Simulation summary

With r²SCAN, we obtain for Pt2Si3 in #194 a computed band gap of 0.00 eV.

Calculations on KSbO2 in #15 with HSE yield a computed least direct gap of 2.93 eV.

Calculations on Bi as a dilute alloying solute in Ti2CN in #166 with r²SCAN yield a heat of solution of Bi of 7.41 eV, a heat of solution of Bi at saturation of 7.41 eV and a change of volume by one atom of Bi of 13.6 Å³.

Calculations on CuZn2AlS4 in #121 with an optimally tuned hybrid (PBE-based) yield a tuned share of exact exchange at short range of 27.9 % and a spread of the Wannier function that it's tuned on of 0.65 Å².

With r²SCAN, we obtain for CaPbAl4O8 in #4 a shear modulus of 45 GPa and a Young's modulus of 114 GPa.

Calculations on Cu2HgSnTe4 in I-4 with r2SCAN+rVV10 yield an energy of formation of -0.16 eV/atom.

With r²SCAN, we obtain for RuAl4(103) surface in #114 a surface energy of 1.48 J/m2.

Calculations on Li2BaSnTe4 in #121 with HSE06+D3 yield a computed band gap of 1.15 eV.

With r²SCAN, we obtain for Ti4GaC3 in #194 an elongation of the equilibrium shape of 1.15, a flatness of the equilibrium shape of 1, a share of the equilibrium shape on its main form of face of 42.6 %, a mean surface energy of the equilibrium shape of 2.27 J/m², a formation energy of a 5 nm particle of -0.717 eV per atom and a sphericity of the equilibrium shape of 0.90.

With r²SCAN, we obtain for the (001) surface of Mn5Sn7 in I4mm a surface energy of 0.71 J/m2.

Calculations on ordered AgGaSe0.5S1.5 in #5 with HSE yield a computed least direct gap of 2.03 eV and a computed band gap with spin-orbit coupling of 2.02 eV.

With HSE06, as a correction to r2SCAN+rVV10, we obtain for the (100) surface of Cd2ZnS3 in Imm2 an ionisation energy by HSE06 of 6.64 eV and an electron affinity by HSE06 of 4.24 eV.

Calculations on the (40-1) surface of TiV4W in C2/m with r²SCAN yield a work function of 3.74 eV.

Calculations on MnAl7Ti8N16(312) surface in #2 with r²SCAN yield a surface energy of 1.43 J/m2.

With r²SCAN, we obtain for ZrCuSn(112) surface in #62 a work function of 4.27 eV.

With r2SCAN, harmonic, we obtain for ScMoO4 in #12 a lowest optical phonon at Γ (negative if imaginary) by r2SCAN of 38 cm⁻¹, a highest phonon at Γ without the LO shift by r2SCAN of 834 cm⁻¹, a lowest phonon among the waves that double the cell (negative if imaginary) by r2SCAN of 20 cm⁻¹, a most imaginary phonon (negative, or 0 if there is none) by r2SCAN of 0 cm⁻¹, a top of the phonon spectrum by r2SCAN of 877 cm⁻¹ and a mean phonon frequency by r2SCAN of 380 cm⁻¹.

With r²SCAN, we obtain for Pd2CuH2(103) surface in #139 an adsorption energy of whole H2 in r2SCAN of -0.32 eV.

Calculations on LiMgGa2 in I4/mmm with r2SCAN+rVV10 yield a density of 4.25 g/cm³, an energy above competing phases of 51 meV/atom, a cohesive energy of 2.60 eV/atom and a states at Fermi level of 0.28 per eV per atom.

With r²SCAN, we obtain for MgRh2Ge in #225 a net moment of 0.00 μB/atom.

With r2SCAN+rVV10, we obtain for TlAlI4 in #14 a volume of 41.3 Å³/atom.

With r2SCAN+rVV10, we obtain for Mn3N in #182 a bulk modulus of 98 GPa.

Calculations on CaNi2Si3 in #139 with r²SCAN yield a net moment of 0.00 μB/atom.

With r²SCAN, we obtain for Cd7Pb2 in R-3m a density of 8.90 g/cm³, an energy above competing phases of 44 meV/atom, a cohesive energy of 1.41 eV/atom and a states at Fermi level of 0.26 per eV per atom.

With r²SCAN, we obtain for ordered Cd0.2Zn0.8S in #156 a density of 4.29 g/cm³, an energy above competing phases of 23 meV/atom and a cohesive energy of 3.10 eV/atom.